According to r²SCAN+D3(BJ), HfSnS4 [Cm] has a maximum phonon frequency at Γ (simulation cell) of 360.5 cm^-1.
According to DFT (LDA), Mg2Zr3In3 [C222] (remark: doubtful: it includes the strain energy of another functional's geometry) has a ΔE_mix vs. I4/mmm MgZr3 and I4/mmm MgIn3 of -102.6 meV per atom.
At the SevenNet-0 (machine-learned potential) level, YTl2BiSe3S [Pm] shows a volume of 30 Å^3/atom.
At the DFT-r2SCAN level, BaTiIrGa [F-43m] shows a volume of 19 Å^3/atom.
According to vdW-DF3-opt2, GeTe2 [Pbcn] (+2.25% shear strain between [100] and [001]) has a lowest zone-center optical phonon frequency (negative if imaginary) of 11.10 cm^-1.
According to PET-OMAD-S (machine-learned potential), WPtCu [P-6m2] has a volume of 14 Å^3/atom.
At the Stillinger-Weber (force field) level, Zn3Se2S [Cmc2_1] shows a volume of 22 Å^3/atom.
At the r²SCAN+D3(BJ)-ATM level, ScRbO2 [P63/mmc] shows a calculated band gap of 1.6 eV.
At the r²SCAN+D3(BJ) level, Al2B [P-3m1] (on the lattice of Al2C) shows a nearest-neighbor distance averaged over all atoms of 2.103 Å and a B-site bond length averaged over the 6 nearest neighbours of 2.103 Å.
According to optPBE-vdW, CdSiS3 [R-3] has a volume of 20 Å^3/atom.
According to AM05, Sr3CaSe8 [P2] has a calculated band gap of 0.3 eV.
At the WC level, AgCuTlInS4 [I-4] (remark: doubtful: it includes the strain energy of another functional's geometry) shows an E_form of -0.3 eV atom⁻¹.
According to r²SCAN+rVV10, MnNi2Zn4 [R-3m] has a volume of 13 Å^3/atom.
According to TM, TiVCo2Sb2 [P-4m2] has a volume of 16 Å^3/atom.
At the MACE-MPA-0 (machine-learned potential) level, CsCd4P2As [P4/mmm] shows a lowest zone-center optical phonon frequency (negative if imaginary) of 26.05 cm^-1.
At the HSE06+D3(BJ) level, ordered W0.75Mo0.25S0.75Se1.25 [P3m1] (-1% biaxial strain in the (0001) plane) shows a calculated minimum direct band gap of 1.504 eV.